Simulation summary

Task: estimate the r²SCAN result for Y2Mn2B2C [C2/m].
Answer: Y 4d contribution to N(EF) in states per eV per Y atom 0.49, Mn 3d contribution to N(EF) in states per eV per Mn atom 0.75, B 2p contribution to N(EF) in states per eV per B atom 0.14 and C 2p contribution to N(EF) in states per eV per C atom 0.15

Q: What does r²SCAN give for La₂AuAl₂ [C2/m]?
A: The La 5d contribution to N(EF) in states per eV per La atom is 0.91, the La 4f contribution to N(EF) in states per eV per La atom is 0.099, the Au 5d contribution to N(EF) in states per eV per Au atom is 0.11 and the Al 3p contribution to N(EF) in states per eV per Al atom is 0.70.

Task: estimate the r²SCAN result for Hf₂Pt₃ [Cmcm].
Answer: Hf 5d contribution to N(EF) in states per eV per Hf atom 0.52 and Pt 5d contribution to N(EF) in states per eV per Pt atom 0.17

Task: estimate the r²SCAN result for La₄AgSiN [Cmcm].
Answer: La 5d contribution to N(EF) in states per eV per La atom 0.20, La 4f contribution to N(EF) in states per eV per La atom 0.016, Ag 4d contribution to N(EF) in states per eV per Ag atom 0.017, Si 3p contribution to N(EF) in states per eV per Si atom 0.018 and N 2p contribution to N(EF) in states per eV per N atom 0.017

Task: estimate the r²SCAN result for Au2PdSn [I-4m2].
Answer: Au 5d contribution to N(EF) in states per eV per Au atom 0.11, Pd 4d contribution to N(EF) in states per eV per Pd atom 0.35, Sn 5s contribution to N(EF) in states per eV per Sn atom 0.15 and Sn 5p contribution to N(EF) in states per eV per Sn atom 0.47

Q: What does r²SCAN give for Rh₂CrSi [Cmcm]?
A: The Rh 4d contribution to N(EF) in states per eV per Rh atom is 0.54, the Cr 3d contribution to N(EF) in states per eV per Cr atom is 0.50 and the Si 3p contribution to N(EF) in states per eV per Si atom is 0.098.

Q: What does r²SCAN+U give for AgCu₃Mn₄O₁₂ [Im-3]?
A: The Ag 4d contribution to N(EF) in states per eV per Ag atom is 2.09, the Cu 3d contribution to N(EF) in states per eV per Cu atom is 0.17, the Mn 3d contribution to N(EF) in states per eV per Mn atom is 0.14 and the O 2p contribution to N(EF) in states per eV per O atom is 0.48.

Q: What does r²SCAN give for Rh18Zn11B8 [P4/mbm]?
A: The Rh 4d contribution to N(EF) in states per eV per Rh atom is 0.37, the Zn 3d contribution to N(EF) in states per eV per Zn atom is 0.009 and the B 2p contribution to N(EF) in states per eV per B atom is 0.12.